{"compound": "Mn3Sn", "space_group": "Fm-3m", "method": "DFT-r2SCAN", "interband ε2 (3 eV)": 12, "interband ε2 (5 eV)": 11}
{"compound": "CsSrVS₄", "space_group": "P2₁/m, #11", "method": "r2SCAN+rVV10", "mean Bader charge (Cs) [e]": 0.84, "mean Bader charge (Sr) [e]": 1.56, "mean Bader charge (V) [e]": 1.60, "mean Bader charge (S) [e]": -1.00}
{"compound": "CsNa₂BO₃", "space_group": "Pmmn, #59", "method": "r2SCAN + spin-orbit coupling", "valence spin splitting [meV]": 0.00, "valence spin splitting coefficient α [eV Å]": 0.00, "conduction spin splitting [meV]": 0.00, "conduction spin splitting coefficient α [eV Å]": 0.00}
{"compound": "YPTeS₃", "space_group": "P1̄, #2", "method": "r2SCAN+rVV10", "bulk over shear modulus": 1.50, "longitudinal sound speed [km/s]": 3.03, "transverse sound speed [km/s]": 1.80, "mean sound speed [km/s]": 1.99, "Debye temperature [K]": 198, "minimum lattice thermal conductivity [W/(m K)]": 0.41}
{"compound": "GdPt₂In", "space_group": "P6₃/mmc, #194", "method": "DFT-r2SCAN", "nearest neighbours (Pt–In) [Å]": 2.76, "nearest neighbours (Gd–Pt) [Å]": 3.01}
{"compound": "C₂₆H₃₈CuN₄O₈", "space_group": "P1, #1", "method": "r2SCAN+rVV10 shifted to the HSE06 gap", "onset of direct absorption at 1 per μm [eV]": 5.04, "theoretical onset above band gap [eV]": 0.90, "onset of direct absorption at 10 per μm [eV]": 5.21, "direct absorption at 589 nm [per μm]": 0.00, "efficiency of an ideal solar cell 0.5 μm thick by direct absorption [%]": 0.0}
{"compound": "SrAg₂Sn₂", "space_group": "P4/nmm, #129", "method": "DFT-r2SCAN", "resistivity times mean free path along worst axis [×10⁻¹⁶ Ω m²]": 21.1}
{"compound": "Mg₈Rh₂Au", "space_group": "C2/m, #12", "method": "DFT-r2SCAN", "colour CIELAB (L*)": 82, "colour CIELAB (a*)": -1, "colour CIELAB (b*)": -1, "colour CIELAB (C*)": 2}